When MgVO3 in Cmcm is calculated with PET-OMat corrected by r2SCAN, by classical dynamics, the mean linear thermal expansion from 300 K to 1200 K in dynamics under a potential corrected by DFT is 5.6 10⁻⁶/K.